First-principles data

Mg2Mn2S3Se (Cm), +2% uniaxial strain along [001] by r2SCAN -> hole mass (harmonic mean over directions) 0.980 m_e, largest spin moment on one atom 4.359 μB, energy relative to the unstrained cell 1.825 meV/atom, uniaxial stress, positive in tension 1.333 GPa
Ge2Bi2S5 (P-3m1) by rev-vdW-DF2 (remark: doubtful) -> hole mass (harmonic mean over directions) 0.311 m_e
HgMgS₅Zn₃ (#44), on the lattice of MgHgZn3Se5 by rSCAN -> hole mass (harmonic mean over directions) 0.477 m_e
CK₂P₂ (#12) by r2SCAN (remark: doubtful) -> hole mass (harmonic mean over directions) 1.507 m_e
AlN, +3% shear strain between [1-100] and [11-20] by PBEsol+D3(BJ) (remark: doubtful: the result may have an error that comes from the set-up or the analysis) -> hole mass (harmonic mean over directions) 0.690 m_e
Sr2HfPbO6 (R3) by r2SCAN (remark: doubtful) -> hole mass (harmonic mean over directions) 1.077 m_e
Cu₃Sc₃Se₈Si (#81) by r2SCAN (remark: doubtful) -> hole mass (harmonic mean over directions) 3.663 m_e
GeMg₂O₄ (#139), at 16 GPa by GLLB-SC -> hole mass (harmonic mean over directions) 1.797 m_e
GeO₄Si (#43) by GLLB-SC -> hole mass (harmonic mean over directions) 2.412 m_e
BePbS₄Zn₂ (#156) by PBEsol (remark: doubtful: the gap is so narrow that the bands may be inverted) -> hole mass (harmonic mean over directions) 0.530 m_e
C16F8I2 (P21/c), at 4 GPa by rVV10 -> hole mass (harmonic mean over directions) 1.860 m_e
C₅FeO₅ (#15), at 4 GPa by rVV10 (remark: doubtful) -> hole mass (harmonic mean over directions) 5.140 m_e
CS2 (Cmce) by LDA (remark: doubtful: it relaxed to a cell whose proportions differ from the given one's by over 8%) -> hole mass (harmonic mean over directions) 0.926 m_e
CoP₄Rh₃S₄ (#146) by r2SCAN -> hole mass (harmonic mean over directions) 0.475 m_e
orpiment (As2S3) (P21/c), +2% biaxial strain in the (010) plane, other dimensions held by rev-vdW-DF2 -> hole mass (harmonic mean over directions) 0.856 m_e, energy relative to the unstrained cell 4.534 meV/atom, mean in-plane stress, positive in tension 1.591 GPa
CdP₂Si chalcopyrite, -1.5% biaxial strain in the (001) plane by PBEsol -> hole mass (harmonic mean over directions) 0.279 m_e, energy relative to the unstrained cell 3.299 meV/atom, mean in-plane stress, positive in tension -1.641 GPa [measured: unstrained CdP2Si (chalcopyrite, I-42d): hole mass = 0.7 m_e]
Ge (P43212), +1% biaxial strain in the (001) plane, other dimensions held by r2SCAN -> hole mass (harmonic mean over directions) 0.293 m_e [measured: unstrained Ge (Fd-3m): hole mass = 0.28 m_e (298 K)]
Pb₂STe (#160), +0.5% biaxial strain in the (0001) plane by r2SCAN (remark: doubtful) -> hole mass (harmonic mean over directions) 0.169 m_e
AgGeInSe₄ (#82) by r2SCAN -> hole mass (harmonic mean over directions) 0.447 m_e
2H-S₂Sn by GLLB-SC -> hole mass (harmonic mean over directions) 0.626 m_e
BiGaGeSe (#156) by BEEF-vdW (remark: doubtful) -> hole mass (harmonic mean over directions) 0.301 m_e
CuAu-ordered CuGaS₂ (#115) by MS0 -> hole mass (harmonic mean over directions) 0.433 m_e [measured: CuGaS2 (phase not stated): hole mass = 0.69 m_e (average)]
Cd₂Hg₂SeTe₃ (#42) by r2SCAN (remark: doubtful: the gap is so narrow that the bands may be inverted) -> hole mass (harmonic mean over directions) 0.059 m_e
HfO₈Zr₃ (#1), -0.75% biaxial strain in the (001) plane by r2SCAN+rVV10 -> hole mass (harmonic mean over directions) 1.990 m_e
Cd₂SSeTe₂Zn₂ (#38) by PBEsol -> hole mass (harmonic mean over directions) 0.152 m_e
F₆MnSn (#2) by HSEsol (remark: doubtful) -> hole mass (harmonic mean over directions) 2.187 m_e
Cs₂S₄U (#139) by r2SCAN -> hole mass (harmonic mean over directions) 0.907 m_e
C4Se6 (P21/c), at 4 GPa by r2SCAN+D3(BJ) -> hole mass (harmonic mean over directions) 0.694 m_e
As₂Be (#15), +0.8% biaxial strain in the (001) plane by LAK -> hole mass (harmonic mean over directions) 0.220 m_e
GeHfO₄ (#38) by r2SCAN (remark: doubtful) -> hole mass (harmonic mean over directions) 3.319 m_e
C8H6I4 (P-1), at 6 GPa by SCAN -> hole mass (harmonic mean over directions) 0.779 m_e
C₃H₆N₆O₅ (#14), at 6 GPa by PBEsol+D3(BJ) -> hole mass (harmonic mean over directions) 5.741 m_e